DFT results

DFT (r2SCAN) gives an unsupported (10-10) film with a thickness of 1.41 nm, made of Ru [P6_3/mmc, #194] (12 atomic layers, both faces Ru-terminated and cut 0.78 Å above the next layer) (remark: magnetic here, unlike the bulk, perhaps spuriously; functionals differ widely on its moments) a largest local magnetic moment on any atom of 0.51 Bohr magnetons, a lowest signed atom-resolved magnetic moment (positive along the largest moment) of -0.01 Bohr magnetons and a signed sum of atomic magnetic moments in the 12-atom cell of 1.48 Bohr magnetons.
DFT-PBEsol predicts that the band of the O-H stretch of hydrogen-bonded OH bonded to Si (one mode per cell) at the reacting site after the step O-HfCl3* + H2O → O-HfCl2(OH)* + HCl (earlier: HfCl4 binds at O-H and loses Cl as HCl) on alpha-cristobalite SiO2 (101) surface carrying 4.9 × 10¹⁴ single silanols/cm² (1.6 nm² cell) (remark: not checked against measurements; the product may have lower forms; rough, from few k-points) has an integrated IR absorption intensity per cell, summed over both in-plane polarisations of 1700 km/mol.